compound; symmetry; case; functional; remark; theoretical energy band gap [eV]; experimental value
HfPtS4; P2/m; -; GW (G₀W₀@LDA); doubtful: the step to a band edge, which was taken from another method's bands, may not hold here; 1.28; -
ZnCdGa4Se8; C2; fixed ZnCdAl4Se8 cell; PBEsol; -; 1.36; -
rutile GeO2; P42/mnm; +1% biaxial strain in (001), no Poisson relaxation; GW (G₀W₀@PBEsol); -; 3.39; unstrained GeO2 (rutile, P42/mnm): optical gap = 5.35 eV (direct-allowed transition)
SnO2; Imma; -; PBE; -; 1.75; SnO2 (P42/mnm): band gap = 3.5 eV (n-type electrode)